Calculated properties

compound & space group & case & theory & distance between the Mo-P neighbours that the load stretches most (at 0% shear strain) [Å] & distance between the Mo-P neighbours that the load stretches most (at 1.4% shear strain) [Å] & distance between the Mo-P neighbours that the load stretches most (at 3.5% shear strain) [Å] & distance between the Mo-P neighbours that the load stretches most (at 7% shear strain) [Å] & distance between the Mo-P neighbours that the load stretches most (at 10.5% shear strain) [Å] & distance between the Mo-P neighbours that the load stretches most (at 14% shear strain) [Å] \\
\hline
hexagonal molybdenum phosphide & P-6m2 & structure type WC, shear plane (10-10), shear direction [-12-10], other σ$_{ij}$ = 0 & DFT (r2SCAN) & 2.453 & 2.458 & 2.464 & 2.475 & 2.486 & 2.497 \\